First-principles data

crystal  symmetry  functional  me* [m0]
cadmium metatantalate  P42/mnm  LDA  1.33